amorphous In-Ga oxide (In:Ga = 1:1), In atom (bonded to 4 O; 1.82 Å from the defect) at an O vacancy with one H 3.2 Å away (charge -1; as H on metal; the missing O was bonded to 3 In and 1 Ga; the metals nearest to the vacant site are Ga at 1.7 Å, In at 1.8 Å, In at 2.5 Å, Ga at 3.6 Å and Ga at 3.7 Å) | HSE06 on r²SCAN geometries (remark: such values missed their lab check, which had only other elements; a learned potential made the glass; metals trap two of the electrons, and in HSE06 such forms are almost never as stable as charge +1) | nuclear quadrupole interaction constant C_Q(¹¹⁵In): 315 MHz
amorphous indium gallium zinc oxide with an atomic ratio of In:Ga:Zn = 4:1:1, O atom (bonded to 1 In and 2 Zn; 2.97 Å from the defect) at an O vacancy (charge 0; the missing O was bonded to 2 In and 1 Ga; nearest metals In at 1.3 Å, In at 1.9 Å, Ga at 2.6 Å, Zn at 3.1 Å and In at 3.9 Å) | r²SCAN (remark: such values missed their lab check; a learned potential made the glass) | oxygen-17 quadrupolar coupling C_Q: 4.83 MHz | electric field gradient asymmetry parameter: 0.40